P_Ge (next to 2 Ge and 2 Sn) in monoclinic ordered Sn0.5Ge0.5 (space group Cm) (1/18 substitution) was studied in r2SCAN, where its near-Fermi-level density of states (DOS, window half-width ≈ 0.4 eV) equals 0.119 states/eV per atom. Ti2TaMo2 (space group R-3m) was studied in BEEF-vdW, where its near-Fermi-level density of states (DOS, window half-width ≈ 0.4 eV) equals 1.136 states/eV per atom. Within r²SCAN+rVV10, orthorhombic NiSbO2 (space group C2221) is found to have a near-Fermi-level density of states (DOS, window half-width ≈ 0.4 eV) of 0.128 states/eV per atom, an electron spin polarization in an energy window around EF of -64.80 % and a largest local magnetic moment (spin contribution) of 1.053 μB. Hf substituting for Ta in TaW7 (space group Pm-3) (1 in 8) was studied in optB88-vdW (remark: doubtful), where its near-Fermi-level density of states (DOS, window half-width ≈ 0.4 eV) equals 0.526 states/eV per atom.